DFT results

[r²SCAN+rVV10] C17H17BrO3 (P-1, no. 2): average Bader volume of C = 8.8 Å³, average Bader volume of H = 6.7 Å³, average Bader volume of O = 17.0 Å³, average Bader volume of Br = 35.5 Å³
[r²SCAN+U] F4Mn3O2 (P42/mnm, no. 136): mean atomic volume = 11.8 A^3/atom
[r2SCAN meta-GGA] calcium rhodium tin germanide (Ca2Rh4Sn3Ge) (P-4m2, no. 115): shear modulus of elasticity = 24.0 GPa, E = 67.1 GPa, Poisson's ratio σ = 0.40, crystal density = 7.44 g/cm3, bulk modulus = 109 GPa, elastic anisotropy (universal index) = 0.28
[r2SCAN meta-GGA] La2MgGaS5 (Cmc21): n(S 3p) per atom summed over filled states = 4.7, centre of gravity of the occupied S 3p states with respect to the Fermi energy = -4.70 eV